Calculated properties

r2SCAN with HSE06 band edges run on AgZn2GaO4 [I-42m], Ga vacancy, in equilibrium with the phases into which the crystal would decompose (remark: further charges may be stable) finished: defect formation energy at the valence band maximum (q = +2) = 2.64 eV, defect formation energy at the valence band maximum (q = -1) = 5.08 eV, defect formation energy at the valence band maximum (q = -2) = 6.90 eV, defect formation energy at the valence band maximum (q = -3) = 9.10 eV
r2SCAN with HSE06 band edges run on geikielite (MgTiO3), fluorine on the oxygen site (remark: further charges may be stable) finished: PL FWHM (300 K, hole capture, initial charge 0) = 0.67 eV